DFT results

the F_O defect in amorphous InGaZnO$_{4}$ with a low mass density of 4.75 g cm⁻³ (Fermi level at the conduction band edge, reference states ½F$_{2}$ and ½O$_{2}$, oxygen site with original nearest neighbors Ga (1.82 Å) and In (2.06, 2.11 Å)) was studied in DFT (r2SCAN) (remark: a learned potential made the glass; not checked against measurements; one site in one model; in a larger cell the conduction band may take its electrons; the ion has left its site, so it's more like an interstitial near a neutral vacancy), where its defect formation energy E^f[X^q] for q = -1 equals 0.55 eV. Within DD-PBE0, substitutional N at the O site in a-InGaZnO with In:Ga:Zn = 5:1:3 (O site, original bond lengths 1.88 Å (Ga) and 2.16, 2.18, 2.23 Å (In), Fermi energy at the CBM, relative to ½N$_{2}$ and ½O$_{2}$) (remark: a learned potential made the glass; not checked against measurements, and a related check on crystals missed; a single hole may be bound too weakly; one site in one model) is found to have a defect formation energy E^f[X^q] for q = 0 of 5.15 eV. AlH(CH$_{3}$) on Al/Ir-terminated IrAl(110) was studied in r²SCAN+rVV10//rev-vdW-DF2 (remark: the same calculation in rev-vdW-DF2 missed its lab check; a bond is so stretched that an adsorbate may be little more than its pieces), where its ΔE$_{form}$ with Al(s) and CH$_{4}$(g) as reference states equals -2.11 eV. Within RPBE//rev-vdW-DF2, CHCHCCH2O adsorbed on Ru(10-11) (remark: the same calculation in rev-vdW-DF2 missed its lab check) is found to have a formation energy E$_{f}$ with respect to gaseous CH$_{4}$, H$_{2}$O and H$_{2}$ of 4.71 eV.